AlTe in No. 12
functional: HSE
computed lowest direct bandgap: 2.32 eV

Ni₈Be₈H in No. 123
functional: r²SCAN
D_calc: 6.34 g/cm3
crystal binding energy relative to isolated atoms: 4.50 eV per atom
DOS at the Fermi level: 0.295 per eV per atom